Q: What does WC give for Ni3Ta (Pm-3m) (cell parameters taken from TaRh3)?
A: The average DOS within approximately ±0.2 eV of the Fermi level is 2.272 states/eV per atom, the mean Fermi speed is 1.073 10⁵ m/s and the largest local spin magnetic moment μ_spin is 0.000 μ_B.

Q: What does r2SCAN give for Au3TeSe3Br (R3m) (cell parameters taken from Ag3TeSe3Br) (remark: doubtful: the cell's symmetry or starting geometry may have kept it from a lower structure)?
A: The average DOS within approximately ±0.2 eV of the Fermi level is 0.075 states/eV per atom.

Task: estimate the HSE06 result for NiCo5Al2 (I4/mmm).
Answer: average DOS within approximately ±0.2 eV of the Fermi level 0.312 states/eV per atom, near-EF spin polarization -9.29 % and largest local spin magnetic moment μ_spin 1.746 μ_B

Q: What does PBEsol give for CoNi3 (P63/mmc) (+1.2% (0001) biaxial strain)?
A: The average DOS within approximately ±0.2 eV of the Fermi level is 1.576 states/eV per atom, the near-EF spin polarization is -79.69 %, the largest local spin magnetic moment μ_spin is 1.738 μ_B, the strain energy is 4.189 meV per atom and the mean in-plane stress (negative in compression) is 5.043 GPa.
Experiment gives unstrained CoNi3 (Fm-3m) an ordered moment of 1.9 μB (for Co, neutron diffraction).

Q: What does WC give for Ni2CoNb3Si3 (P3m1) (+1% (0001) biaxial strain) (remark: doubtful: the average over energy may be far from the value at the Fermi level itself, and can even change the other way)?
A: The average DOS within approximately ±0.2 eV of the Fermi level is 0.515 states/eV per atom.

Task: estimate the N12 result for Ni2PtCo3W2 (Pmm2) ([001] axis strained by +1.5%, remaining dimensions unchanged).
Answer: average DOS within approximately ±0.2 eV of the Fermi level 0.817 states/eV per atom, strain energy 2.849 meV per atom and uniaxial stress (+ tensile, − compressive) 5.582 GPa

Task: estimate the MN15-L result for Pb2Ca (R-3m).
Answer: average DOS within approximately ±0.2 eV of the Fermi level 0.251 states/eV per atom and mean Fermi speed 5.164 10⁵ m/s

Q: What does PBEsol give for Al6CuNi3 (P3m1) (sheared by +2.25% between the [1-100] and [0001] axes)?
A: The average DOS within approximately ±0.2 eV of the Fermi level is 0.235 states/eV per atom, the strain energy is 1.983 meV per atom and the τ_shear is 2.047 GPa.

Q: What does r2SCAN+rVV10 give for BiTi2Sb3 (Fmm2) (+1% (001) biaxial strain)?
A: The average DOS within approximately ±0.2 eV of the Fermi level is 0.304 states/eV per atom.

Task: estimate the LDA result for Cu8Ag (C2/m) (remark: doubtful).
Answer: average DOS within approximately ±0.2 eV of the Fermi level 0.302 states/eV per atom

Q: What does HSE12 give for NiMnSb2 (P-3m1) (remark: not the ground state)?
A: The average DOS within approximately ±0.2 eV of the Fermi level is 0.211 states/eV per atom, the near-EF spin polarization is 71.61 % and the largest local spin magnetic moment μ_spin is 4.499 μ_B.

Q: What does MS1 give for Sn2RhNiLa (P4/nmm) (-4.5% (001) biaxial strain) (remark: doubtful)?
A: The average DOS within approximately ±0.2 eV of the Fermi level is 0.503 states/eV per atom.

Q: What does vdW-DF-cx give for MoTiY2CSi2 (Cm)?
A: The average DOS within approximately ±0.2 eV of the Fermi level is 0.660 states/eV per atom.

Task: estimate the LDA result for AlFeRuZr (F-43m).
Answer: average DOS within approximately ±0.2 eV of the Fermi level 1.002 states/eV per atom, mean Fermi speed 2.680 10⁵ m/s, near-EF spin polarization -36.59 % and largest local spin magnetic moment μ_spin 0.422 μ_B

Q: What does vdW-DF-C09 give for MoV2Se2Te4 (P3m1)?
A: The average DOS within approximately ±0.2 eV of the Fermi level is 0.326 states/eV per atom, the near-EF spin polarization is 5.44 % and the largest local spin magnetic moment μ_spin is 1.006 μ_B.

Q: What does PBEsol give for Pd7Ir (Fm-3m)?
A: The average DOS within approximately ±0.2 eV of the Fermi level is 1.766 states/eV per atom, the Hill shear modulus is 70.24 GPa, the isotropic Young's modulus in the Voigt–Reuss–Hill (VRH) scheme is 191.0 GPa, the single-crystal elastic constant C11 is 279.9 GPa, the single-crystal elastic constant C12 is 200.1 GPa and the single-crystal elastic constant C44 is 102.5 GPa.

Task: estimate the PBEsol result for Ti2Ru7 (Fmmm).
Answer: average DOS within approximately ±0.2 eV of the Fermi level 1.260 states/eV per atom

Task: estimate the HSE06 result for Mg2ZnTi (P4/mmm).
Answer: average DOS within approximately ±0.2 eV of the Fermi level 0.508 states/eV per atom and mean Fermi speed 4.886 10⁵ m/s

Q: What does LDA give for WSiC2 (P63mc) (on the lattice of TiSiC2)?
A: The average DOS within approximately ±0.2 eV of the Fermi level is 0.564 states/eV per atom.

Task: estimate the LDA result for D019 Ir3W.
Answer: average DOS within approximately ±0.2 eV of the Fermi level 0.539 states/eV per atom

Task: estimate the HSE06 result for MoCrB2 (Amm2).
Answer: average DOS within approximately ±0.2 eV of the Fermi level 0.342 states/eV per atom and mean Fermi speed 6.413 10⁵ m/s

Task: estimate the PBEsol result for Pb2ZnTi (P4/mmm).
Answer: average DOS within approximately ±0.2 eV of the Fermi level 0.667 states/eV per atom, Hill shear modulus 19.99 GPa, isotropic Young's modulus in the Voigt–Reuss–Hill (VRH) scheme 54.95 GPa, single-crystal elastic constant C11 107.5 GPa, single-crystal elastic constant C12 44.66 GPa and single-crystal elastic constant C13 59.25 GPa

Q: What does LDA give for UAsTe (I4/mmm)?
A: The average DOS within approximately ±0.2 eV of the Fermi level is 2.380 states/eV per atom, the near-EF spin polarization is 80.23 % and the largest local spin magnetic moment μ_spin is 1.600 μ_B.
In experiments on it, the ordered moment is 1.6 μB (UGeTe type, for U).

Task: estimate the HSE06 result for Pt2Cu3Fe4 (Imm2).
Answer: average DOS within approximately ±0.2 eV of the Fermi level 0.274 states/eV per atom, near-EF spin polarization -34.76 % and largest local spin magnetic moment μ_spin 3.445 μ_B

Q: What does MVS give for CuTaB (Cmcm) (under 8 GPa pressure)?
A: The average DOS within approximately ±0.2 eV of the Fermi level is 0.338 states/eV per atom.

Task: estimate the AM05 result for MoV2CrO6 (R3).
Answer: average DOS within approximately ±0.2 eV of the Fermi level 0.619 states/eV per atom, near-EF spin polarization -15.50 % and largest local spin magnetic moment μ_spin 2.043 μ_B

Task: estimate the PBEsol result for Ni2Pd (C2/m).
Answer: average DOS within approximately ±0.2 eV of the Fermi level 1.622 states/eV per atom, near-EF spin polarization -80.52 % and largest local spin magnetic moment μ_spin 0.737 μ_B

Q: What does PBEsol give for Sc2HfTiRu2Co2 (P4mm) (+1.12% shear strain between [001] and [110])?
A: The average DOS within approximately ±0.2 eV of the Fermi level is 0.406 states/eV per atom, the largest local spin magnetic moment μ_spin is 0.000 μ_B, the strain energy is 0.315 meV per atom and the τ_shear is 0.686 GPa.

Task: estimate the WC result for Al2PtIrMg4 (P-6m2).
Answer: average DOS within approximately ±0.2 eV of the Fermi level 0.445 states/eV per atom

Q: What does r2SCAN give for InLa5Se4 (I4/m) (+1% [110] uniaxial strain)?
A: The average DOS within approximately ±0.2 eV of the Fermi level is 0.448 states/eV per atom, the strain energy is 0.740 meV per atom and the uniaxial stress (+ tensile, − compressive) is 0.812 GPa.

Task: estimate the rSCAN result for CoMn5 (P-62m) (sheared by +4.5% between the [0001] and [11-20] axes).
Answer: average DOS within approximately ±0.2 eV of the Fermi level 1.213 states/eV per atom

Q: What does TPSS give for AlRh7 (Fm-3m) (-0.75% (001) biaxial strain)?
A: The average DOS within approximately ±0.2 eV of the Fermi level is 0.970 states/eV per atom.